{"formula": "free-standing rutile (P42/mnm) SnO₂(110) slab with 6 cation layers", "case": "2×1 surface cell, unpassivated surfaces, 2 Ga_Sn and 1 V_O per 43 Å² supercell, dopants in the central layers of the slab", "xc": "r²SCAN+rVV10", "remark": "not checked against measurements", "mean effective coordination number (ECoN) of Ga": 5.0, "average nearest-neighbor bond length of Ga [Å]": 1.934, "average Bader charge of Ga [e]": 1.97, "minimum Ga–Ga separation [Å]": 2.83, "minimum distance r_min from Ga to the O vacancy site [Å]": 2.34, "mean change in the vectors of bonds distant from the dopant sites [Å]": 0.03}
{"formula": "isolated AlN(0001) slab of 7 cation planes built from the P6_3mc wurtzite phase", "case": "2×2 slab, 3 OH⁻ on the positive face and 3 H⁺ on the negative face, 1 Ga on the Al sublattice of the middle layers per 33 Å² cell", "xc": "r²SCAN+rVV10", "remark": "not checked against measurements", "mean effective coordination number (ECoN) of Ga": 4.0, "average nearest-neighbor bond length of Ga [Å]": 1.942, "average Bader charge of Ga [e]": 1.61, "mean change in the vectors of bonds distant from the dopant sites [Å]": 0.00}